Simulation summary

Within DFT (r2SCAN), a freestanding (0001) thin film (t = 1.75 nm) of molybdenum phosphide (space group P-6m2) (11 atomic layers, both faces Mo-terminated, 300 K, current along [1-100]) (remark: not checked against measurements) is found to have a ballistic conductance per width of 12.7 G₀/nm, a ballistic conductance per cross-sectional area of 0.564 ×10¹⁵ S/m², a ratio to the bulk's ballistic conductance per area of 0.950 and a ratio to the bulk's conductivity (at the same constant relaxation time) of 0.601.